interstitial H in the GeO₂/Ge(001) interface region, depth 2.5 Å in Ge (interface 2), bonded to 1 O in charge state +1 and to 1 Ge in charge state -1 by HSE06 (remark: one site in one model; this method missed its lab check) => 73Ge isotropic hyperfine interaction at the main spin-bearing atom, charge state 0 -226.6 MHz
Ge vacancy near the SiO₂/Ge(001) interface, 0.8 Å into the Ge from interface 1, at a site bonded to 2 Ge + 2 O by HSE06 (remark: one site in one model; the carrier is trapped on other atoms nearby; this method missed its lab check) => 73Ge isotropic hyperfine interaction at the main spin-bearing atom, charge state -1 -228.5 MHz
regular Si-Si bond + F, near the SiO₂/Si₀.₇₅Ge₀.₂₅(001) interface (Si₀.₇₅Ge₀.₂₅ strained to Si), depth in Si₀.₇₅Ge₀.₂₅ = 1.6 Å, relative to interface 1 by HSE06 (remark: one site in one model; its depth differs with its charge; this method missed its lab check) => 73Ge isotropic hyperfine interaction at the main spin-bearing atom, charge state 0 -58.4 MHz